DFT results

1. SnBi₂Se₄, ultrathin sheet: r2SCAN (remark: doubtful) E_vac − E_CBM 5.64 eV